r²SCAN gives an ordered alloy with Sb on 1 of 4 As sites in gallium arsenide (No. 216) (neutral Ga4As3Sb cell of symmetry P-43m, in shear on (111) along [11-2], other stresses relaxed) an elastic strain energy per atom at a shear strain of 42% of 270.9 meV per atom. r²SCAN gives tantalum nitride (No. 225) (in shear on (111) along [11-2], other stresses relaxed) (remark: in r2SCAN the structure is unstable, or nearly so, even before it's strained) an elastic strain energy per atom at a shear strain of 1.4% of 0.7 meV per atom, an elastic strain energy per atom at a shear strain of 3.5% of 4.2 meV per atom, an elastic strain energy per atom at a shear strain of 7% of 16.4 meV per atom, an elastic strain energy per atom at a shear strain of 8.8% of 24.9 meV per atom, an elastic strain energy per atom at a shear strain of 9.6% of 29.4 meV per atom and an elastic strain energy per atom at a shear strain of 10.5% of 33.6 meV per atom. r²SCAN predicts that an ordered alloy with B on 1 of 4 Al sites in aluminum nitride (No. 186) (wurtzite structure, neutral Al3BN4 cell of symmetry P3m1, B fills whole (0001) planes, in tension along [0001], other stresses relaxed) has an elastic strain energy per atom under a tensile strain of 15% of 265.9 meV per atom, an elastic strain energy per atom under a tensile strain of 17.5% of 338.8 meV per atom and an elastic strain energy per atom under a tensile strain of 20% of 407.1 meV per atom. r²SCAN predicts that nickel monoaluminide (No. 221) (in shear on (112) along [-1-11], other stresses relaxed) has an elastic strain energy per atom at a shear strain of 42% of 170.2 meV per atom, an elastic strain energy per atom at a shear strain of 45.5% of 192.1 meV per atom, an elastic strain energy per atom at a shear strain of 49% of 214.0 meV per atom and an elastic strain energy per atom at a shear strain of 52.5% of 236.2 meV per atom. r²SCAN predicts that Al (Fm-3m) (in biaxial tension in (110), equal strains in the plane, free along its normal) has a strain energy Es at biaxial strain ε = 0.8% of 1.1 meV per atom, a strain energy Es at biaxial strain ε = 2% of 6.3 meV per atom, a strain energy Es at biaxial strain ε = 4% of 23.5 meV per atom, a strain energy Es at biaxial strain ε = 6% of 50.4 meV per atom, a strain energy Es at biaxial strain ε = 8% of 85.2 meV per atom and a strain energy Es at biaxial strain ε = 10% of 126.5 meV per atom. r²SCAN gives an ordered alloy with Be on 1 of 16 Si sites in silicon (No. 227) (neutral Si15Be cell of symmetry F-43m, in shear on (111) along [11-2], other stresses relaxed) an elastic strain energy per atom at a shear strain of 21% of 98.1 meV per atom, an elastic strain energy per atom at a shear strain of 24.5% of 131.3 meV per atom, an elastic strain energy per atom at a shear strain of 28% of 166.9 meV per atom, an elastic strain energy per atom at a shear strain of 31.5% of 204.3 meV per atom, an elastic strain energy per atom at a shear strain of 35% of 243.1 meV per atom and an elastic strain energy per atom at a shear strain of 38.5% of 282.4 meV per atom. r²SCAN gives platinum dialuminide (No. 225) (fluorite-type structure, in tension along [111], other stresses relaxed) (remark: past the first instability in r2SCAN) an elastic strain energy per atom under a tensile strain of 17.5% of 156.2 meV per atom, an elastic strain energy per atom under a tensile strain of 20% of 192.8 meV per atom, an elastic strain energy per atom under a tensile strain of 22.5% of 230.3 meV per atom, an elastic strain energy per atom under a tensile strain of 25% of 269.6 meV per atom, an elastic strain energy per atom under a tensile strain of 27.5% of 310.2 meV per atom and an elastic strain energy per atom under a tensile strain of 30% of 351.6 meV per atom. r²SCAN gives zinc oxide (No. 186) (wurtzite structure, in shear on (10-11) along [-12-10], other stresses relaxed) an elastic strain energy per atom at a shear strain of 21% of 61.7 meV per atom, an elastic strain energy per atom at a shear strain of 24.5% of 81.9 meV per atom, an elastic strain energy per atom at a shear strain of 26.4% of 93.2 meV per atom, an elastic strain energy per atom at a shear strain of 28% of 102.9 meV per atom, an elastic strain energy per atom at a shear strain of 28.9% of 108.2 meV per atom and an elastic strain energy per atom at a shear strain of 29.8% of 113.0 meV per atom.